ωB97X-D3(BJ) predicts that gaseous CrBr4⁻ (quartet, anion of: chromium tetrabromide) has a shortest center-to-ligand Cr-Br distance of 2.337 Å, a maximum centre-to-ligand Cr–Br distance of 2.377 Å, a narrowest Br–Cr–Br angle of 104 deg and a maximum Br–Cr–Br valence angle of 133 deg. ωB97X-D3(BJ) predicts that gaseous CrBr3⁻ (quintet, anion of: chromium tribromide) has a shortest center-to-ligand Cr-Br distance of 2.407 Å, a maximum centre-to-ligand Cr–Br distance of 2.431 Å, a narrowest Br–Cr–Br angle of 111 deg and a maximum Br–Cr–Br valence angle of 138 deg.